{"compound": "bare Pt(111) versus amorphous SiO2 with 4.1 OH per nm²", "system": "initial uptake of tetrakis(dimethylamido)molybdenum with no inhibitor, precursor at 10 Pa", "method": "transition-state theory on rev-vdW-DF2//r2SCAN+rVV10 (no better than guessing on published processes)", "remark": "this method missed its lab check on sticking probabilities; first steps on ideal surfaces, not a film's selectivity; one patch of a glass that a learned potential made; the slab has a lower form; this approach missed its lab check on selectivity; uptake on Pt(111) may be too high; uptake on SiO2 may be too high", "log10[uptake rate on Pt(111) / uptake rate on SiO2] at 150 °C": 0.0, "log10[uptake rate on Pt(111) / uptake rate on SiO2] at 250 °C": 0.0, "log10[uptake rate on Pt(111) / uptake rate on SiO2] at 350 °C": 0.0}